DFT results

LiNbS$_{3}$ in R3c
functional: PBEsol
V/N: 18.7 A^3/atom